Computed values

adsorbate-free NiAl(110), ordered monolayer of the thiol C12H26S (R-SH → RS* + ½ H2, R = dodecyl), packing density 3.46 molecules/nm², 2 per supercell by r2SCAN+rVV10 on rev-vdW-DF2 geometries (remark: this kind of calculation missed its lab check; such changes were mostly too negative) → ΔΦ -1.17 eV
single O atom adsorbed on clean orthorhombic NiSi(010) (Pnma axes, b shortest) by r2SCAN+rVV10 (remark: the thin slab distorts; the surface is metastable, as it has a lower form) → d<sub>min</sub>(adatom–Si) at the saddle point of the lowest-energy hopping path 1.64 angstrom, adatom z coordinate at the saddle point of the easiest hop, with the clean surface's topmost atom at z = 0 1.00 angstrom, Bader partial charge at the lowest-barrier hop's transition state -1.43 e, absolute Hirshfeld spin moment of the adatom at the saddle point of the easiest hop 0.00 μ_B
CH2CCH2 adsorbed on Al/Cu-terminated η2-CuAl(001) (axes b < c < a) by rev-vdW-DF2 (remark: this method missed its lab check) → E<sub>ad</sub> (negative = bound) -2.38 eV, formation energy relative to CH<sub>4</sub>(g) and H<sub>2</sub>(g) 2.32 eV
restructured form of amorphous SiO<sub>2</sub> with F, one impact of a neutral 50 eV Ar atom, at normal incidence onto a 0 K slab, aimed 0.1 Å from the highest Si, flight line 0.89 Å from F (0.8 Å above the top) and 0.10 Å from Si (0.4 Å below the top), depth below the top host atom, heights above it negative by r2SCAN molecular dynamics (remark: one trajectory, not a mean; a learned potential made the glass) → E<sub>kin</sub> of the projectile at 25.6 fs 9.37 eV, E<sub>kin</sub> of the projectile at 38.6 fs 4.65 eV, E<sub>kin</sub> of the projectile at 51.2 fs 5.61 eV, E<sub>kin</sub> of the projectile at 62.7 fs 5.72 eV, E<sub>kin</sub> of the projectile at 74.7 fs 5.71 eV